First-principles data

Compound; Space group; Theory; Bulk modulus [GPa]
Rb₂CuTaTe₄; Fddd; DFT-r2SCAN; 16
FeO₂; I-42d; r2SCAN+U; 21